DFT results

Compound & Space group & Case & Functional & Remark & Result \\
\hline
C-type yttrium oxide & - & Ti_Y defect, 6-coordinate Y site, mean Y–O bond length 2.28 Å, spin-only moments 1 μB (charge +2) and 0 μB (charge +1), charge +1 in a higher-lying local minimum & HSE06 hybrid DFT & the host also self-traps holes; from an extrapolated curve; such barriers missed their lab check, and real ones can be far lower & Marcus capture barrier (hole capture at charge +1) 0.15 eV \\
β-gallium oxide & - & Cd_Ga defect, Ga site, CN = 6 (O), d_avg = 2.00 Å, M = 1 μB (q = 0), 0 μB (q = -1) & r2SCAN meta-GGA & from an extrapolated curve; such barriers missed their lab check, and real ones can be far lower & Marcus capture barrier (electron capture at charge 0) 1.83 eV \\
zinc-blende SiGe & F-43m & Sb on Si's site next to a vacancy of Si, an ordered alloy, net spin 0 μB at charge +1 and 1 μB at charge 0 & HISS & the same atoms are lower as another defect; a lower electronic state was found; the spin is unsure; such barriers missed their lab check, and real ones can be far lower & Marcus capture barrier (electron capture at charge +1) 1.23 eV; Marcus capture barrier (hole capture at charge 0) 0.11 eV \\
3C-silicon carbide & No. 216 & C_i defect, net spin moment: 0 μB for charge +2, 1 μB for charge +1 & HSE06 hybrid DFT & such barriers missed their lab check, and real ones can be far lower & Marcus capture barrier (electron capture at charge +2) 0.16 eV; classical capture barrier from the configuration-coordinate curves (hole capture at charge +1) 0.14 eV; Marcus capture barrier (hole capture at charge +1) 0.11 eV \\